{"formula": "K2TeO2F4", "sg": "I4/m", "xc": "r2SCAN", "3p-projected electron count per K site in the occupied bands": 6.0, "mean energy of the filled potassium 3p states measured from the valence band edge [eV]": -10.61, "5s-projected electron count per Te site in the occupied bands": 0.7, "mean energy of the filled tellurium 5s states measured from the valence band edge [eV]": -8.89, "5p-projected electron count per Te site in the occupied bands": 1.2, "mean energy of the filled tellurium 5p states measured from the valence band edge [eV]": -5.19}
{"formula": "Rb2KHg2Cl7", "sg": "I4/mmm", "xc": "r2SCAN+rVV10", "3p-projected electron count per Cl site in the occupied bands": 5.7, "mean energy of the filled chlorine 3p states measured from the valence band edge [eV]": -1.92}